DD-RSH-CAM run on NaBeB3O6 (Pna21) finished: calculated bandgap = 10.15 eV
r2SCAN+rVV10 run on Na2Cu3Se3 (Cmcm) finished: lowest plasma energy E_p over electric-field directions = 0.23 eV, E_p,mid/E_p,max of the three principal plasma energies = 0.82, solar absorptance α_s (flat surface) = 63 %, visible light transmission (VLT) at 10 nm film thickness = 95 %, plasmonic quality factor −ε_1/ε_2 at 633 nm = 0.00, R(633 nm) = 7 %
r2SCAN+rVV10 run on KCdAs (P63/mmc) finished: net magnetic moment μ = 0.00 μB/atom
HSE06 run on CuCdGaS3 (Cm) finished: formation energy from the elements = -0.72 eV per atom
phonons alone in PBEsol, with the spins held in order, at 300 K run on Gd2Mn2Ni5Cu3 (Cmcm) finished: phonon contribution to the electrical resistivity at 300 K = 26.47 micro-ohm cm, mean free path of conduction electrons at 300 K limited by lattice vibrations alone = 11.0 nm
r2SCAN run on BeAlBS4 (I-4) finished: formation energy from the elements = -0.95 eV per atom
r2SCAN's bands fitted to HSE06's (with spin-orbit coupling) run on SnGe2Te3 (P3m1), temperature: 900, bands: hse06, carriers: electrons, doping: 19 finished: E_g used (HSE06+SOC) = 0.45 eV
r2SCAN run on β-C2S finished: shear modulus = 57 GPa, Young's modulus of elasticity = 145 GPa; vs measured: Ca2SiO4 (phase not stated): Young's modulus = 140 GPa
r2SCAN run on ScMn2Co4Ga (P4/mmm), (100) surface finished: surface energy γ = 1.85 J/m^2
r2SCAN run on LiAg3In4Te8 (P-4) finished: formation energy from the elements = -0.48 eV per atom
HSE06 run on CdGeSe3 (C2221) finished: calculated bandgap = 2.37 eV
r2SCAN+rVV10 run on scheelite-type sodium bismuth tungstate (I-4) finished: K_0 = 84 GPa
r2SCAN run on Sr3Ni6Sb4As2 (Immm) finished: average volume per atom = 20.0 A^3/atom
PBEsol run on CaNb2CN2 (P63/mmc) finished: logarithmic average phonon frequency ω_log = 28.1 meV, defect-free London length λ_L = 72 nm, superconducting coherence length in the clean limit = 148 nm, spread of SC gap Δ(k) over the FS = 23 %, product λ⟨ω²⟩ of EPC constant and mean square phonon frequency = 841 meV²
r2SCAN run on Nb2H3 (Fdd2), spin-orbit: if heavy finished: ω_log (r2SCAN, with any SOC correction) = 18.8 meV, clean-limit London penetration depth (r2SCAN, with any spin-orbit correction) = 44 nm, clean-limit coherence length (r2SCAN, with any SOC correction) = 28 nm, spread of the SC gap Δ(k) over the FS (r2SCAN, incl. any SOC correction) = 44 %, λ_ep⟨(ħω)²⟩ in r²SCAN, including any correction for spin–orbit coupling = 2648 meV²
strained cells' stresses (r2SCAN+rVV10) run on Se11S (C2) finished: P-wave modulus (AMSET input) = 35 GPa
DD-r2SCANH with spin-orbit coupling run on Na3BiSe3 (R3c) finished: difference between the lowest direct and fundamental band gaps (E_dir − E_g) in DD-r2SCANH = 0.10 eV
r2SCAN run on Pb3MoO6 (P-1) finished: average volume per atom = 18.2 A^3/atom
r2SCAN run on ordered Hf0.2Ti0.8N (I4/m) finished: average volume per atom = 10.0 A^3/atom
r2SCAN run on K4Dy3BiSe8 (R-3m), (01-12) face finished: surface energy γ = 0.36 J/m^2
G0W0@r2SCAN run on PdTc2O8 (P-4) finished: offset of the lowest direct bandgap above the fundamental bandgap in one-shot GW before excitonic corrections = 0.00 eV
r2SCAN run on BaRuIrB2 (I-4m2) finished: shear modulus = 46 GPa, Young's modulus of elasticity = 120 GPa
r2SCAN+rVV10 run on Ge10Se3 (Im-3), temperature: 300 finished: r2SCAN BTE lattice thermal conductivity along c at 300 K = 5.05 W/(m K)
r2SCAN+rVV10 run on BONH2 (P-1), (041) face finished: surface energy γ = 0.17 J/m^2